Simulation summary

Si: the Si(001) surface with 1 Ge and 3 O added, and 1 Si removed, structure 8ddc9d by r2SCAN -> net change in energy since the start -5.68 eV